DFT results

Formula  Symmetry  Method  Density [g/cm3]  Decomposition energy (negative if stable) [meV per atom]  Cohesive energy of the solid [eV/atom]
Si(SeO3)2  P21/c  r²SCAN  4.31  54  4.40
CdSi₇P₂  #119  r²SCAN  2.98  52  4.12